DFT results

monoclinic BaPbSO5 in No. 8 was studied in SevenNet-l3i5 (machine-learned potential), where its bulk modulus equals 33 GPa.
Within PET-OMat-S+D3(BJ) (machine-learned potential), monoclinic ordered Ga1.5Al0.5S3 in No. 8 is found to have an energy of formation of -0.83 eV/atom.